First-principles data

## CGe₇Si₄Sn₄ [Pm, No. 6], neutral missing Si atom (site 3 of 4), 32-atom host supercell
HSE results
density of states within about 0.4 eV of the Fermi energy: 0.174 states/eV per atom

## AsKRb₂ [Cmcm, No. 63]
SG4 results
density of states within about 0.4 eV of the Fermi energy: 0.819 states/eV per atom

## Cu₂La₂Mg [P4/mbm, No. 127], neutral antisite Cu on the Mg sublattice, 30-atom host supercell
GGA-PBEsol results
density of states within about 0.4 eV of the Fermi energy: 0.903 states/eV per atom

## MoPd₁₂Sn₃ [P4/mmm, No. 123], Sn-site Pb (site 1 of 2), site fraction 1/6
LDA results
density of states within about 0.4 eV of the Fermi energy: 0.550 states/eV per atom
spin polarisation in the vicinity of the Fermi level: 8.98 %
net spin magnetisation per cell: 1.431 μB
largest local magnetic moment (spin contribution): 0.541 μB

## AgGa₄Y₂Zn₃ [P4̄m2, No. 115], Zn-site Cd (4-fold site), site fraction 1/12
GGA-PBEsol results
density of states within about 0.4 eV of the Fermi energy: 0.346 states/eV per atom

## Ge₄HfLa₂Pt₃ [P4̄m2, No. 115]
HSE results
density of states within about 0.4 eV of the Fermi energy: 0.285 states/eV per atom

## CuMg₃Y₂ [R3̄m, No. 166], Cu-site Fe, site fraction 1/4
r²SCAN results
density of states within about 0.4 eV of the Fermi energy: 0.849 states/eV per atom
spin polarisation in the vicinity of the Fermi level: -7.77 %
largest local magnetic moment (spin contribution): 3.183 μB

## Ge₂IrNiSi₂ [R3̄m, No. 166], neutral missing Ni atom, 24-atom host supercell
HISS results
density of states within about 0.4 eV of the Fermi energy: 0.209 states/eV per atom

## N₃Nb₂Zr [P6̄m2, No. 187], N-site O (site 1 of 3), site fraction 1/24
r²SCAN results
density of states within about 0.4 eV of the Fermi energy: 0.294 states/eV per atom

## Ge₄SiSn [P1, No. 1], neutral antisite Sn on the Ge sublattice (site 3 of 8), 24-atom host supercell
SCAN results
density of states within about 0.4 eV of the Fermi energy: 0.040 states/eV per atom

## Ca₄CuIr [C2/c, No. 15]
LDA results
density of states within about 0.4 eV of the Fermi energy: 0.539 states/eV per atom

## AuY₂Zn₇ [P4̄m2, No. 115], neutral missing Zn atom (site 4 of 5), 30-atom host supercell
HSE results
density of states within about 0.4 eV of the Fermi energy: 0.444 states/eV per atom